crystal  system  method  remark  result
antipolar Pbca phase of Hf₀.₅Zr₀.₅O₂ with La and Ta substituted on 3.12% and 3.12% of the cation sites, respectively  stress-free, Hf₁₅Zr₁₅LaTaO₆₄ SQS supercell, one configuration  r2SCAN+rVV10  -  unit-cell volume per cation site 33.53 Å^3
Si-doped orthorhombic Pbcn HfO₂ with 6.25% of cation sites doped  ε_xx = ε_yy = +2% referred to the polar phase's (111) plane, this phase's own lowest-energy orientation, one SQS realization, Hf₃₀Si₂O₆₄  r2SCAN+rVV10  -  unit-cell volume per cation site 35.04 Å^3; average in-plane normal stress, (σ_1 + σ_2)/2, tension positive 1.7 GPa
orthorhombic Pca2₁ HfO₂  (111) film, +3% biaxial strain, homogeneous switching via the tetragonal phase  r2SCAN+rVV10  the tetragonal structure is no minimum here, so the path may pass by others  cell volume per cation at the saddle point 33.87 Å^3; calculated band gap (at the transition state) 5.24 eV
Li/Nb co-substituted wurtzite GaN with cation-site fractions of 8.33% Li and 8.33% Nb  stress-free, Ga₄₀Li₄Nb₄N₄₈ SQS supercell, one configuration  r2SCAN+rVV10  -  unit-cell volume per cation site 23.16 Å^3; lattice parameter ratio c/a 1.605; ⟨u⟩ 0.3840
monoclinic ZrO₂, space group P21/c, doped with aluminum (6.25% of cation sites) and containing 1.56% compensating oxygen vacancies  ε_xx = ε_yy = -2% referred to the polar phase's (001) plane, this phase's own lowest-energy orientation, one SQS realization, Zr₃₀Al₂O₆₃  r2SCAN+rVV10  -  unit-cell volume per cation site 33.83 Å^3; average in-plane normal stress, (σ_1 + σ_2)/2, tension positive -7.9 GPa
cerium-doped Hf₀.₅Zr₀.₅O₂ in the polar Pca2_1 phase, Ce on 6.25% of cation sites  (111) film, +2% biaxial strain, one Hf₁₅Zr₁₅Ce₂O₆₄ SQS  r2SCAN+rVV10  -  unit-cell volume per cation site 34.80 Å^3; mean polar shift of the anions from ideal fluorite positions 0.260 Å; average in-plane normal stress, (σ_1 + σ_2)/2, tension positive 6.8 GPa
polar orthorhombic (Pca21) ZrO₂ with Mg on 3.12% of the cation sites and compensating vacancies on 1.56% of the O sites  (111) film, 0% biaxial strain, one Zr₃₁MgO₆₃ SQS  r2SCAN+rVV10  -  unit-cell volume per cation site 33.93 Å^3; mean polar shift of the anions from ideal fluorite positions 0.272 Å; average in-plane normal stress, (σ_1 + σ_2)/2, tension positive 0.3 GPa
polar orthorhombic (Pca21) HfO₂ with Y on 12.5% of the cation sites and compensating vacancies on 3.12% of the O sites  (111) film, +2% biaxial strain, one Hf₂₈Y₄O₆₂ SQS  r2SCAN+rVV10  -  unit-cell volume per cation site 34.50 Å^3; mean polar shift of the anions from ideal fluorite positions 0.218 Å; average in-plane normal stress, (σ_1 + σ_2)/2, tension positive 5.6 GPa
polar orthorhombic (Pca21) ZrO₂ with Ca on 3.12% of the cation sites and compensating vacancies on 1.56% of the O sites  ε_xx = ε_yy = +3% referred to the polar phase's (111) plane, this phase's own lowest-energy orientation, one SQS realization, Zr₃₁CaO₆₃  r2SCAN+rVV10  -  unit-cell volume per cation site 35.10 Å^3; average in-plane normal stress, (σ_1 + σ_2)/2, tension positive 7.6 GPa
polar orthorhombic (Pca21) Hf₀.₅Zr₀.₅O₂ with La on 6.25% of the cation sites and compensating vacancies on 1.56% of the O sites  (111) film, -3% biaxial strain, one Hf₁₅Zr₁₅La₂O₆₃ SQS  r2SCAN+rVV10  -  unit-cell volume per cation site 33.23 Å^3; mean polar shift of the anions from ideal fluorite positions 0.273 Å; average in-plane normal stress, (σ_1 + σ_2)/2, tension positive -11.7 GPa
polar orthorhombic (Pca21) Hf0.5Zr0.5O2 with Ga on 6.25% of the cation sites and compensating vacancies on 1.56% of the O sites  clamped to the polar phase's (001) plane at +2% biaxial strain, in its own lowest orientation, one quasi-random Hf15Zr15Ga2O63 cell  r2SCAN+rVV10  -  unit-cell volume per cation site 34.08 Å^3; average in-plane normal stress, (σ_1 + σ_2)/2, tension positive 5.5 GPa
Pca2_1 ZrO₂:(Y,Ce) with 6.25% Y and 3.12% Ce on the cation sublattice and 1.56% charge-compensating V_O on the O sublattice  zero stress, one Zr₂₉Y₂CeO₆₃ SQS supercell, coherent switching path through the t-phase  r2SCAN+rVV10  -  cell volume per cation at the saddle point 34.46 Å^3; calculated band gap (at the transition state) 2.37 eV
polar orthorhombic (Pca21) HfO₂ with Mn on 6.25% of the cation sites and compensating vacancies on 3.12% of the O sites  stress-free, Hf₃₀Mn₂O₆₂ SQS supercell, one configuration  r2SCAN+rVV10  -  unit-cell volume per cation site 33.18 Å^3; mean polar shift of the anions from ideal fluorite positions 0.267 Å; net spin magnetization per simulation cell (FM initial moments) 10 Bohr magnetons
polar orthorhombic (Pca21) HfO2 with V on 6.25% of the cation sites and N on 3.12% of the anion sites  stress-free, one quasi-random Hf30V2O62N2 cell, lowest unconstrained path found for polarization reversal in 32 formula units  r2SCAN+rVV10  the saddle is unconfirmed  cell volume per cation at the saddle point 34.63 Å^3; calculated band gap (at the transition state) 2.73 eV
w-AlN:Sc with Sc at 27.1% of cation sites  zero stress, single Al₃₅Sc₁₃N₄₈ SQS, lowest-energy unconstrained switching path found, 48 f.u. reversed  r2SCAN+rVV10  -  cell volume per cation at the saddle point 22.89 Å^3; transition-state c/a ratio 1.544; calculated band gap (at the transition state) 3.21 eV
wurtzite Al0.67Sc0.33N with Y on 16.7% of the cation sites  stress-free, one quasi-random Al24Sc16Y8N48 cell, uniform polarization reversal through the layered hexagonal structure  r2SCAN+rVV10  -  cell volume per cation at the saddle point 24.27 Å^3; transition-state c/a ratio 1.268; calculated band gap (at the transition state) 1.40 eV
polar orthorhombic (Pca21) HfO2 with Y on 6.25% of the cation sites and compensating vacancies on 1.56% of the O sites  (111) film at -2% biaxial strain, one quasi-random Hf30Y2O63 cell  r2SCAN+rVV10  -  unit-cell volume per cation site 32.76 Å^3; mean polar shift of the anions from ideal fluorite positions 0.281 Å; average in-plane normal stress, (σ_1 + σ_2)/2, tension positive -8.2 GPa
tetragonal (P42/nmc) HfO2 with La on 12.5% of the cation sites and compensating vacancies on 3.12% of the O sites, with the dopants clustered on neighbouring sites  Hf₂₈La₄O₆₂ cell at its equilibrium lattice parameters  r2SCAN+rVV10  the tetragonal cell is distorted, and is tetragonal only on average  unit-cell volume per cation site 34.49 Å^3
polar orthorhombic (Pca21) ZrO₂ with Dy on 6.25% of the cation sites and compensating vacancies on 1.56% of the O sites  zero stress, single Zr₃₀Dy₂O₆₃ SQS, lowest-energy unconstrained switching path found, 32 f.u. reversed  r2SCAN+rVV10  4f levels left out  cell volume per cation at the saddle point 34.26 Å^3; calculated band gap (at the transition state) 4.11 eV
w-Al₀.₆₇Sc₀.₃₃N:Ga with Ga at 8.33% of cation sites  (0001)-oriented film at +1% epitaxial strain, biaxial, one Al₂₈Sc₁₆Ga₄N₄₈ special quasirandom structure, uniform switching through the hexagonal layered (h-BN-type) phase  r2SCAN+rVV10  -  cell volume per cation at the saddle point 21.09 Å^3; transition-state c/a ratio 1.357; calculated band gap (at the transition state) 1.86 eV
m-phase ZrO₂ (P21/c) with a silicon content of 6.25% of all cations  ε_xx = ε_yy = -1% referred to the polar phase's (111) plane, this phase's own lowest-energy orientation, one SQS realization, Zr₃₀Si₂O₆₄  r2SCAN+rVV10  the monoclinic phase is strongly distorted  unit-cell volume per cation site 35.18 Å^3; average in-plane normal stress, (σ_1 + σ_2)/2, tension positive 1.2 GPa
Be/O co-substituted wurtzite GaN (8.33% of cation sites Be, 8.33% of anion sites O)  stress-free, Ga₄₄Be₄N₄₄O₄ SQS supercell, one configuration  r2SCAN+rVV10  -  unit-cell volume per cation site 22.03 Å^3; lattice parameter ratio c/a 1.625; ⟨u⟩ 0.3760
polar orthorhombic (Pca21) ZrO2 with Sc on 6.25% of the cation sites and compensating vacancies on 1.56% of the O sites  (111) film at +2% biaxial strain, one quasi-random Zr30Sc2O63 cell, uniform polarization reversal with the polar and spacer layers swapping roles  r2SCAN+rVV10  -  cell volume per cation at the saddle point 34.36 Å^3; calculated band gap (at the transition state) 4.18 eV
tetragonal (P42/nmc) ZrO2 with Lu on 6.25% of the cation sites and compensating vacancies on 1.56% of the O sites  clamped to the polar phase's (111) plane at -2% biaxial strain, in its own lowest orientation, one quasi-random Zr30Lu2O63 cell  r2SCAN+rVV10  -  unit-cell volume per cation site 33.36 Å^3; average in-plane normal stress, (σ_1 + σ_2)/2, tension positive -3.2 GPa
w-AlN:Sc with Sc at 8.33% of cation sites  (0001)-oriented film at -1% epitaxial strain, biaxial, one Al₄₄Sc₄N₄₈ special quasirandom structure, uniform switching through the hexagonal layered (h-BN-type) phase  r2SCAN+rVV10  -  cell volume per cation at the saddle point 18.72 Å^3; transition-state c/a ratio 1.437; calculated band gap (at the transition state) 3.03 eV
GaN in the NaCl (B1) structure containing 8.33% zinc and 8.33% zirconium on the metal sites  stress-free, Ga₄₀Zn₄Zr₄N₄₈ SQS supercell, one configuration  r2SCAN+rVV10  -  unit-cell volume per cation site 19.38 Å^3
Ti-doped t-ZrO₂ (P42/nmc, 6.25% Ti on cation sites)  ε_xx = ε_yy = +1% referred to the polar phase's (111) plane, this phase's own lowest-energy orientation, one SQS realization, Zr₃₀Ti₂O₆₄  r2SCAN+rVV10  -  unit-cell volume per cation site 33.69 Å^3; average in-plane normal stress, (σ_1 + σ_2)/2, tension positive 0.5 GPa
polar orthorhombic (Pca21) ZrO₂ with Pb on 3.12% of the cation sites and compensating vacancies on 1.56% of the O sites  zero stress, single Zr₃₁PbO₆₃ SQS, lowest-energy unconstrained switching path found, 32 f.u. reversed  r2SCAN+rVV10  -  cell volume per cation at the saddle point 34.16 Å^3; calculated band gap (at the transition state) 3.44 eV
w-AlN:Sb with Sb at 25% of cation sites  stress-free, Al₃₆Sb₁₂N₄₈ SQS supercell, one configuration  r2SCAN+rVV10  -  unit-cell volume per cation site 23.65 Å^3; lattice parameter ratio c/a 1.591; ⟨u⟩ 0.3804
wurtzite AlN doped with 16.7% La on the cation sites, with the dopants aligned in continuous columns along the c axis  stress: 0, cell: Al₄₀La₈N₄₈, polarization switching: homogeneous, path: via layered hexagonal  r2SCAN+rVV10  -  cell volume per cation at the saddle point 22.59 Å^3; transition-state c/a ratio 1.209; calculated band gap (at the transition state) 2.18 eV
polar orthorhombic ZrO₂ (space group Pca2_1) with 12.5% of the cations replaced by Y and 6.25% of the anions replaced by F  stress-free, Zr₂₈Y₄O₆₀F₄ SQS supercell, one configuration  r2SCAN+rVV10  -  unit-cell volume per cation site 34.69 Å^3; mean polar shift of the anions from ideal fluorite positions 0.279 Å
polar orthorhombic (Pca21) ZrO₂ with Fe on 6.25% of the cation sites and compensating vacancies on 1.56% of the O sites  zero stress, one Zr₃₀Fe₂O₆₃ SQS supercell, coherent switching path through the t-phase  r2SCAN+rVV10  -  cell volume per cation at the saddle point 33.86 Å^3; calculated band gap (at the transition state) 2.17 eV